wurtzite AlN with In on 33.3% of the cation sites, (0001) film at +3% biaxial strain, one quasi-random Al32In16N48 cell, uniform polarization reversal through the layered hexagonal structure; r2SCAN+rVV10 (remark: this method missed its lab check; real films switch at far lower fields); intrinsic coercive field from the path's steepest slope (forward): 28.1 MV/cm; intrinsic coercive field from the path's steepest slope (backward): 28.8 MV/cm
I abstraction from SiI<sub>2</sub>OCH(CH<sub>2</sub>N(CH<sub>3</sub>)<sub>2</sub>)(CH<sub>3</sub>)* by the Si-terminated NiSi<sub>2</sub>(111) surface to give SiIOCH(CH<sub>2</sub>N(CH<sub>3</sub>)<sub>2</sub>)(CH<sub>3</sub>)* and I*; harmonic transition-state theory on r2SCAN+rVV10//rev-vdW-DF2 (remark: the same calculation in rev-vdW-DF2 missed its lab check on barriers); log10 of the forward rate constant in s⁻¹ (200 °C): 5.2; log10 of the forward rate constant in s⁻¹ (300 °C): 6.6; log10 of the forward rate constant in s⁻¹ (400 °C): 7.5; log10 of the backward rate constant in s⁻¹ (300 °C, per site at unit coverages): 6.6
the aqueous cleavage of the Sn-O bond of Sn(OH)3-OSi(OH)3 (a cluster model of a silicate of Sn) by F⁻, 3 further explicit waters, etchant at 1 mol/L, a path on which the metal first binds the new group; ωB97M-V/SMD//B3LYP-D4 (remark: this method missed its lab check; includes the metal's uptake of water; the metal may hold too few waters; forms with a further bridge, which can be much lower, were left out); Gibbs energy of the product complex relative to the separated reactants (25 °C): -46.6 kJ/mol
adlayer of dmbd on Ru(10-11), 0.93 nm² cell, dmbd: 2,3-dimethylbutadiene; rev-vdW-DF2; work function (1.1 per nm²): 4.22 eV; mean Bader charge per adsorbate (1.1 per nm²): -0.43 e; work function (2.2 per nm²): 3.67 eV; mean Bader charge per adsorbate (2.2 per nm²): -0.51 e; work function (3.2 per nm²): 3.42 eV; mean Bader charge per adsorbate (3.2 per nm²): -0.60 e
amorphous In-Ga-Zn oxide (In:Ga:Zn = 1:3:2), Zn atom (neighbours O at 1.98, 2.07 and 2.14 Å; H at 1.86 Å; nearest metal Ga at 2.50 Å; 1.41 Å from the defect) at an O vacancy holding one H (charge -1; as H on metal; the missing O was bonded to 1 In, 1 Ga and 2 Zn; nearest metals Zn at 1.4 Å, Ga at 1.6 Å, Zn at 2.3 Å, In at 2.4 Å and Ga at 3.4 Å); HSE06 on r2SCAN geometries (remark: such values missed their lab check; a learned potential made the glass; it may ionize in a larger cell; metals trap two of the electrons, and in HSE06 such forms are almost never as stable as charge +1; the sign means little, as η is near 1); quadrupole coupling C_Q of ⁶⁷Zn: 11.5 MHz; field-gradient asymmetry η: 1
amorphous SiO2 with 4.1 OH per nm², C atom (in CH3In; bonded to 3 H and In) of the adsorbed product of the step O-H* + O-InMe2* → (O)2InMe* + CH4 (earlier: InMe3 binds at O-H and loses Me as CH4), coverage 0.69 per nm²; PBEsol ΔSCF on r2SCAN+rVV10 geometries (remark: its lab check passed, but had no case like this; one small patch, and a learned potential made the glass; the surface is metastable, as it has a lower form; the product may have lower forms); core-level C 1s binding energy (from the vacuum level of the adsorbate-free surface, calibrated to one measured line): 290.59 eV
bond scission in adsorbed SiH<sub>3</sub>F yielding SiH<sub>3</sub>* + F* on the Si/Ti-terminated (131) plane of the C54 polymorph of TiSi<sub>2</sub> (Miller indices for a < b < c); rev-vdW-DF2 (remark: this method missed its lab check); activation barrier from the adsorbed reactant: 0.22 eV; energy of the transition state relative to the gas-phase reactant: -1.09 eV
clean m-HfO<sub>2</sub>(-111), ligand transfer O* + SO2Cl2 → O-SO2Cl* + Cl*, which hands Cl to a top Hf atom (originally bonded to 6 O), simulation cell with a 1.31 nm² cross-section parallel to the surface; transition-state theory on rev-vdW-DF2//r2SCAN+rVV10 (remark: not checked against measurements; the barrier may be largely the molecule's release from another site; the ligand ends on another atom); log10 of the rate of crossing the barrier in s⁻¹ (from the gas at 1 Torr, per free site, 150 °C): 4.5; log10 of the rate of crossing the barrier in s⁻¹ (from the gas at 1 Torr, per free site, 250 °C): 3.7; log10 of the rate of crossing the barrier in s⁻¹ (from the gas at 1 Torr, per free site, 350 °C): 3.2; log10 of the rate constant of crossing the barrier in s⁻¹ (from the adsorbed state, 150 °C): 8.4; log10 of the rate constant of crossing the barrier in s⁻¹ (from the adsorbed state, 250 °C): 9.1; log10 of the rate constant of crossing the barrier in s⁻¹ (from the adsorbed state, 350 °C): 9.6
Si–Ge bond oxidation in SiH<sub>2</sub>(OH)-Ge(GeH<sub>3</sub>)<sub>3</sub> (SiGe cluster model) by aqueous H<sub>2</sub>O<sub>2</sub>, with 3 extra water molecules treated explicitly, 1 mol L⁻¹ etchant, oxidation via a multistep mechanism; PBE0-D3(BJ)/SMD//B3LYP-D4 (remark: this method missed its lab check); Gibbs energy of the reactant complex relative to the separated reactants (25 °C): 19.1 kJ/mol; Gibbs energy of the first intermediate relative to the separated reactants (adduct, 25 °C): 75.9 kJ/mol; Gibbs energy of the second intermediate relative to the separated reactants (adduct, 25 °C): 42.6 kJ/mol; Gibbs energy of the third transition state relative to the separated reactants (Ge-O forms, Si-Ge breaks, O-O breaks and H transfer, 25 °C): 71.8 kJ/mol; Gibbs energy of the product complex relative to the separated reactants (25 °C): -406.0 kJ/mol
aqueous conversion of [ZrF3(H2O)5]⁺ (distorted square antiprismatic, singlet) to [ZrF3(H2O)3]⁺ (octahedral, singlet), H₂O(l) used to balance the equation; PBE0-D3(BJ)/SMD//B3LYP-D4 with no outer waters (remark: not checked against measurements); standard Gibbs energy change at 25 °C: -21.9 kJ/mol
layered hexagonal phase of Al<sub>0.75</sub>Sc<sub>0.25</sub>N with a gadolinium cation fraction of 12.5%, constrained to stay flat, zero stress, one Al<sub>30</sub>Sc<sub>12</sub>Gd<sub>6</sub>N<sub>48</sub> special quasirandom structure (SQS); HSE06 on r2SCAN+rVV10 geometries (remark: not checked against measurements); energy relative to the wurtzite phase: 133.0 meV per formula unit
gas-phase ion-pair formation e⁻ + SiH2(SMe) → SiH2⁺ + SMe⁻ + e⁻; B2GP-PLYP-D3(BJ)//ωB97X-D3(BJ) (remark: not checked against measurements); thermochemical threshold energy at 0 K: 9.94 eV
amorphous gallium zinc oxide with an atomic Ga:Zn ratio of 5:1, undefected host, quenched structure no. 2; LAK ΔSCF on r2SCAN geometries (remark: such values missed their lab check; a learned potential made the glass); change in the mean binding-energy difference O 1s less Ga 2p (relative to crystalline β-Ga2O3): -0.02 eV; change in the mean binding-energy difference O 1s less Zn 2p (relative to crystalline ZnO): 0.07 eV
one Li atom on free-standing pristine monolayer 1T-HfS2, at the transition state for passing through; r2SCAN+rVV10; distance from the sheet's mid-plane: 0.00 Å; Bader charge of Li: 0.83 e; shortest Li-S distance: 2.14 Å; shortest Li-Hf distance: 2.37 Å; deformation energy of the sheet: 2.41 eV
an interstitial H2 molecule in amorphous In-Ga oxide (In:Ga = 3:1), mean over sites beside voids; r2SCAN + transition-state theory (remark: a learned potential made the glass; not checked against measurements); log10 of the lowest-barrier hop's rate per second (charge 0, from H2 to one H on metal and a hydroxyl, at 100 °C): 5.8; log10 of the lowest-barrier hop's rate per second (charge 0, from H2 to one H on metal and a hydroxyl, at 250 °C): 7.7; log10 of the lowest-barrier hop's rate per second (charge 0, from H2 to one H on metal and a hydroxyl, at 400 °C): 8.8
sinoite (Si<sub>2</sub>N<sub>2</sub>O), vacancy-nitrogen pair (V<sub>O</sub>–N<sub>O</sub>), charge +2, spin 1/2, about Cs symmetry, nucleus: N with 3 Si at 1.70 to 1.73 Å, 2.78 Å from the atom with the most spin, mean of 2 alike; HSE06; net p spin on the atom (in its PAW sphere): 0.023 electrons